Simulation summary

## gray antimony (Sb), Al(Sb), 1 in every 32 substituted
GGA-PBEsol results
density of states within about 0.4 eV of the Fermi energy: 0.288 states/eV per atom

## Cu1 In1 La1 [No. 157], Sn(In), 1 in every 9 substituted
BEEF-vdW results
density of states within about 0.4 eV of the Fermi energy: 0.689 states/eV per atom

## B5N4As [Imm2]
HISS results
density of states within about 0.4 eV of the Fermi energy: 0.001 states/eV per atom

## Cu2 Mg1 Y2 [No. 127], Lu(Y), doped with 25% lutetium
GGA-PBEsol results
density of states within about 0.4 eV of the Fermi energy: 0.843 states/eV per atom